According to r2SCAN+rVV10, CrTi₃Te₈ (C2/m) has an enthalpy of formation of -0.71 eV/atom.
At the DFT (r2SCAN) level, Hf₂Ni₃Si₄ (Cmce) shows an enthalpy of formation of -0.76 eV/atom.
At the r2SCAN+rVV10 level, InSe (P-3m1) shows an enthalpy of formation of -0.65 eV/atom. In the lab, InSe (phase not stated) shows a formation enthalpy of -28 kcal/mol (298 K).
At the DFT (r2SCAN) level, LiNdSn₂O₆ (Pmc2₁) shows an enthalpy of formation of -2.38 eV/atom.
At the hybrid DFT (HSE06) level, Ba₂SrWO₆ (R3̄) shows an enthalpy of formation of -2.78 eV/atom.
At the DFT (r2SCAN) level, TaMo8 (I4/mmm) shows an enthalpy of formation of -0.06 eV/atom.
At the DFT (r2SCAN) level, Mn2Co21B6 (Fm-3m) shows an enthalpy of formation of -0.11 eV/atom.
According to rev-vdW-DF2, Ta₅S₂ (I4/mmm) has an enthalpy of formation of -0.55 eV/atom.